GGA-PBEsol gives BaOsRuO6 in P312 (remark: doubtful) an energy of formation of -1.6 eV per atom.
GGA-PBEsol gives PbSi7C8 in P-4m2 an energy of formation of 0.0 eV per atom.
HSE gives CsMgBeCl5 in P1 an energy of formation of -1.9 eV per atom.
HSE predicts that Sr2CoAuP in P4/mmm has an energy of formation of -0.4 eV per atom.
DFT-LDA predicts that MgCuZn2O4 in Pmm2 (remark: doubtful: it includes the strain energy of another functional's geometry) has an energy of formation of -1.5 eV per atom.
r²SCAN predicts that CoPt7Ge2 in Cm has an energy of formation of -0.2 eV per atom.
DFT-LDA predicts that CdB2GeO6 in R-3 has an energy of formation of -2.3 eV per atom.
TM gives ScPt2In in P63/mmc an energy of formation of -0.8 eV per atom.
GGA-PBEsol predicts that C2GeSi7 in Imm2 has an energy of formation of 0.3 eV per atom.
GGA-PBEsol gives ordered Li3Sb0.5As0.5 in P4/mmm (1 + 1 superlattice) an energy of formation of -0.7 eV per atom.
DFT-LDA predicts that Cd3HgSeTe3 in R3m has an energy of formation of -0.3 eV per atom.
HSE gives MgYAg2Si2 in P-3m1 (remark: doubtful: it includes the strain energy of another functional's geometry) an energy of formation of -0.3 eV per atom.
DFT-LDA predicts that Sc4AsSb2Bi in P2/m (remark: doubtful: it includes the strain energy of another functional's geometry) has an energy of formation of -1.0 eV per atom.
WC gives IrPtCu2Al4 in Cmm2 (remark: doubtful: it includes the strain energy of another functional's geometry) an energy of formation of -0.6 eV per atom.
DFT-LDA predicts that MgZn3Hg2S5Se in Cm (remark: doubtful: it includes the strain energy of another functional's geometry) has an energy of formation of -0.7 eV per atom.
GGA-PBEsol predicts that Zr3Rh2In3 in P-62m has an energy of formation of -0.6 eV per atom.
GGA-PBEsol gives double perovskite MgLa2TiO6 an energy of formation of -3.3 eV per atom.
r²SCAN predicts that BaLaIr2Ge6 in Amm2 has an energy of formation of -0.7 eV per atom.
SCAN gives ScWN3 in R3c (remark: doubtful: it includes the strain energy of another functional's geometry) an energy of formation of -1.1 eV per atom.
rSCAN predicts that YAgS2 in Pmm2 (remark: doubtful: it includes the strain energy of another functional's geometry) has an energy of formation of -1.5 eV per atom.
GGA-PBEsol predicts that LaAg2In in Fm-3m has an energy of formation of -0.4 eV per atom.
PET-OMat-S (machine-learned potential) predicts that ZrMoN2 in Amm2 has an energy of formation of -1.0 eV per atom.
GGA-PBEsol gives Ti2O in Cmcm an energy of formation of -1.9 eV per atom.
GGA-PBEsol predicts that Sc2InSe in R-3m has an energy of formation of -1.1 eV per atom.